Calculated properties

Cd3SSe2 [Cc]; r2SCAN+D3(BJ)-ATM+SOC; calculated band gap 1.12 eV
CoCuAl [F-43m], Ni(Cu) center, 1/16 substitution; r2SCAN; density of states within about 0.4 eV of the Fermi level 0.475 states/eV per atom; spin polarisation near the Fermi level -23.97 %; net spin moment of the cell 27.67 μB; largest spin moment on one atom 1.834 μB
CaPd2Au10 [P-1], neutral Pd(i) center, vs. pure elements, 26 atoms/cell; PBEsol; formation energy 0.87 eV
Y4CuIn [P2_1/m]; HISS; calculated band gap 0.00 eV
Ag3GaBi3S8 [R-3m], neutral Ag(S) center (6-fold site), vs. pure elements, 30 atoms/cell; r2SCAN+D3(BJ)-ATM (remark: doubtful: it includes the strain energy of another functional's geometry); formation energy 1.46 eV
Hf3S5Te [P31m], sheet, 2L; HSE06+D3; calculated smallest direct gap 2.109 eV
RuB, (10-10) film, about 12 Å thick; HSE06; work function 5.14 eV
KIrS2 [R-3m], neutral V(Ir) center, vs. pure elements, 28 atoms/cell; SevenNet-0 (machine-learned potential); formation energy 1.07 eV
Sc6AlN7 [R-3], O(N) center (next to 6 Sc), 1/14 substitution; MACE-MPA-0+D3(BJ) (machine-learned potential); substitution energy -3.35 eV
Ag2SnSTe2 [Cmc2_1], (1 0 0) facet, 19.9 Å thick film; HSE06; mean distance to the nearest neighbour 2.600 Å; distance between the film's outermost nuclei 18.18 Å; shortest distance between two atoms 2.504 Å
Y4Ge7 [P2_1]; SOGGA; calculated gap between filled and empty levels 0.000 eV
InAl4BAs6 [P3m1], Ti(In) center, 1/4 substitution; r2SCAN+rVV10 (remark: doubtful: the moment doesn't fit the electron count, so bands are partly filled on this k-mesh); net spin moment of the cell 0.778 μB; largest spin moment on one atom 0.630 μB
Al5P2As3 [C2], Se(As) center (site 1 of 2), 8.33% Se doping; r2SCAN; lattice constant a 12.49 Å; lattice constant b 5.599 Å; lattice constant c 8.839 Å; mean distance from the doped site to its 4 nearest neighbours 2.544 Å; change in volume per atom -0.226 %
rock-salt strontia, W(Sr) center, 1/16 substitution; vdW-DF-cx (remark: doubtful: it includes the strain energy of another functional's geometry); substitution energy 7.17 eV
MgTi4N5 [Immm], (0 1 0) facet, 8.4 Å thick film; r2SCAN; work function 2.74 eV
A15 Nb3Si [Pm-3n], Pt substituting for Nb, 1 in 24; HSE06; density of states within about 0.4 eV of the Fermi level 0.674 states/eV per atom
Li2MgCoF6 [R3], Na(Li) center (6-fold site), 1/8 substitution; HSE06; calculated widest gap near the Fermi level 5.205 eV; calculated gap between filled and empty levels 5.205 eV; net spin moment of the cell 12 μB; largest spin moment on one atom 2.732 μB
Y3RhPd2InSn2 [Amm2]; SOGGA (remark: doubtful: it includes the strain energy of another functional's geometry); formation energy -0.94 eV/atom
ZrPtZn [P-62m]; PET-OMAD-S (machine-learned potential); formation energy -0.84 eV/atom
Sc4ZrZn [P4/mmm]; r2SCAN; lattice constant a 3.259 Å; lattice constant c 12.79 Å; density 4.113 g/cm³; mean distance to the nearest neighbour 3.027 Å; shortest distance between two atoms 2.860 Å
Mg3RuPd2InGe2 [Amm2]; PET-OMat-S (machine-learned potential); formation energy -0.43 eV/atom
LaSnSe [I4/mmm], neutral Sn(i) center, 30 atoms per supercell; r2SCAN; density of states within about 0.4 eV of the Fermi level 0.253 states/eV per atom
Pt10NiPd [Cm]; HSE06 (remark: doubtful); density of states within about 0.4 eV of the Fermi level 0.700 states/eV per atom; spin polarisation near the Fermi level -2.17 %; largest spin moment on one atom 1.565 μB; energy of mixing from Pt5Ni and Pt5Pd in the Amm2 structure 3.171 meV/atom
Ge2Bi2STe4 [R3m]; r2SCAN; calculated widest gap near the Fermi level 0.725 eV; calculated gap between filled and empty levels 0.725 eV
HgP2 [Cm], (11-20) facet, 6.7 Å thick film; r2SCAN; mean distance to the nearest neighbour 2.374 Å; distance between the film's outermost nuclei 5.058 Å; shortest distance between two atoms 2.185 Å
TaNb5Ir2 [P-4m2], Hf substituting for Nb (site 2 of 2), 1 in 20; BEEF-vdW; density of states within about 0.4 eV of the Fermi level 0.732 states/eV per atom
fergusonite LuNbO4 [C2/c]; r2SCAN; calculated widest gap near the Fermi level 4.084 eV; calculated gap between filled and empty levels 4.084 eV
V3Mo2Rh [P4/mmm], neutral v(Mo) center, vs. pure elements, 24 atoms/cell; SCAN+rVV10 (remark: doubtful: it includes the strain energy of another functional's geometry); formation energy 3.39 eV
ZrPd6Ga [P4/mmm], In(Pd) center (next to 2 Ga, 8 Pd and 2 Zr), 1/24 substitution; HSE06; density of states within about 0.4 eV of the Fermi level 0.148 states/eV per atom
Rh2Pt [I4/mmm]; LDA (remark: doubtful: it includes the strain energy of another functional's geometry); formation energy 0.00 eV/atom
Sn2SeSTe2 [Pm]; MACE-MPA-0 (machine-learned potential) (remark: doubtful: it includes the strain energy of another functional's geometry); energy of mixing from SnSTe and SnSeTe in the P21/m structure 4.901 meV/atom
Ti6VSb2 [P-62m], Pb substituting for Sb, 1 in 6; PET-OMAD-S (machine-learned potential); substitution energy 1.33 eV